Calculated properties

Q: What does HSE06 on r2SCAN geometries give for a Ga atom (neighbours O at 1.84, 1.88 and 1.91 Å; nearest metal Zn at 2.68 Å; 1.57 Å from the defect) with the most spin in its sphere at an O vacancy (charge +1; the missing O was bonded to 1 In, 1 Ga and 1 Zn; nearest metals Ga at 1.6 Å, Zn at 2.4 Å, In at 3.3 Å, Zn at 3.3 Å and Zn at 3.4 Å) in amorphous InGaZnO4 of low density (5.24 g/cm³) (remark: a learned potential made the glass; this form is never the stable one in HSE06)?
A: The s-like net spin within the atom's PAW radius is 0.136 electrons, the p component of the local spin magnetization in the PAW sphere is 0.115 electrons and the d contribution to the atomic spin moment inside the PAW sphere is 0.010 electrons.